- BiIr2NbS8 in No. 31: r2SCAN+D3(BJ) cell volume per atom 20.6 Å³ per atom